Simulation summary

bare Cu(111) versus methylated amorphous SiO2 (a model of SiOCH), with 2.8 Si-CH3 and 1.4 OH per nm², initial uptake of tetrakis(ethylmethylamido)hafnium with no inhibitor, precursor at 10 Pa by transition-state theory on r2SCAN+rVV10 (no better than guessing on published processes) (remark: this method missed its lab check on sticking probabilities; first steps on ideal surfaces, not a film's selectivity; one patch of a glass that a learned potential made; the slab may have a lower form; this approach missed its lab check on selectivity; uptake on Cu(111) may be too high; uptake on SiOCH may be too high) → log10[uptake rate on Cu(111) / uptake rate on SiOCH] at 150 °C 0.0, log10[uptake rate on Cu(111) / uptake rate on SiOCH] at 250 °C 0.0, log10[uptake rate on Cu(111) / uptake rate on SiOCH] at 350 °C 0.0